Simulation summary

## BaAgSn (space group P2_13)
GGA-PBEsol results
formation energy: -0.4 eV/atom

## In2TeSe (space group P6_3mc), sheet, number of layers: 1
DFT-LDA results
remark: doubtful
electron affinity χ: 4.6 eV

## cubic SrTiO3 (space group Pm-3m), Y substituting for Ti, 1 in 8
r²SCAN results
energy of substitution: 3.6 eV

## Y2Ni4AuAs3 (space group P-4m2)
r²SCAN results
unit-cell parameter a: 4.074 Å
lattice constant c: 9.740 Å

## MnZn2N3 (100) surface (space group Cmc2_1), 9.4-Å-thick slab
HSE results
remark: not the ground state; doubtful: this k-mesh is coarse for a metal
electron affinity χ: 4.2 eV

## Pb3O4 (space group Pbam), Fe(Pb) defect (site 2 of 2), 1 in every 12 substituted
r2SCAN+rVV10 results
remark: doubtful: it relaxed to a cell whose proportions differ from the given one's by over 8%
energy of substitution: 0.7 eV

## Cs2KRbIn4O4 (space group P1)
GGA-PBEsol results
direction-averaged hole mass mh (harmonic mean): 1.075 m_0
alloy formation enthalpy from the Cm parent compounds CsRbIn2O2 and CsKIn2O2: 0.479 meV per atom

## ZnBi2O4 (space group C2/m)
r²SCAN results
formation energy: -1.3 eV/atom

## Sc4TiSb5, (001) film, about 14 Å thick ({100} on the underlying cubic axes), with Zr for the outermost Sc
WC results
E_vac − EF: 3.8 eV

## CsAlTe3 (space group P2_1/c), Ba(Cs) defect, 1 in every 8 substituted
DD-PBE0 results
theoretical largest eigenvalue gap in the neighborhood of the Fermi level: 1.567 eV
theoretical E_gap (HOMO-LUMO): 1.567 eV
total spin moment per cell: 1 μ_B
maximum atom-resolved spin moment: 0.332 μ_B

## CdI2-type SnSe2, Rh(Sn) defect, 1 in every 9 substituted
MACE-MPA-0 (machine-learned potential) results
remark: doubtful: it includes the strain energy of another functional's geometry
energy of substitution: 0.1 eV

## Cd7HgS7Se (space group Cm), Al(Cd) defect (site 4 of 5), 1 in every 14 substituted
HSE results
remark: doubtful: it includes the strain energy of another functional's geometry
energy of substitution: 0.1 eV

## AuBS2 (space group P21)
DFT-LDA results
theoretical bandgap: 0.8 eV

## CoPtCu2 (space group I-4m2)
MACE-MPA-0 (machine-learned potential) results
remark: without LO-TO splitting
highest Γ-point phonon frequency: 210 1/cm

## M-GdTaO4, Zr(Gd) defect, 1 in every 4 substituted
r²SCAN results
energy of substitution: 2.2 eV

## RhAl2 (space group P-62m)
r²SCAN results
volume per atom: 14 Å^3/atom